hybrid DFT (HSE06) run on MgAg₂GeSe₄ (space group I4̄2m, tetragonal) finished: ΔEf = -0.56 eV atom⁻¹
hybrid DFT (HSE06) run on Zr₂TiNbN₄ (space group P3m1, trigonal) finished: ΔEf = -1.60 eV atom⁻¹
SevenNet-l3i5+D3(BJ) (machine-learned potential) run on TlSeO3F (space group P21/m) finished: ΔEf = -1.04 eV atom⁻¹
DFT (LDA) run on PbCd₂Hg₂Se₅ (space group I4̄m2, tetragonal) finished: ΔEf = -0.32 eV atom⁻¹
MS0 run on TiWAl (space group I4mm, tetragonal) finished: ΔEf = -0.13 eV atom⁻¹
AM05 run on Cu₂CaSnSSe₃ (space group Cm, monoclinic) (remark: doubtful: it includes the strain energy of another functional's geometry) finished: ΔEf = -0.63 eV atom⁻¹
DFT (LDA) run on double perovskite LiLa₂NbO₆ (remark: doubtful: it includes the strain energy of another functional's geometry) finished: ΔEf = -3.38 eV atom⁻¹
PET-OMAD-S (machine-learned potential) run on Mg₂PbGePAs₃ (space group P1, triclinic) finished: ΔEf = -0.15 eV atom⁻¹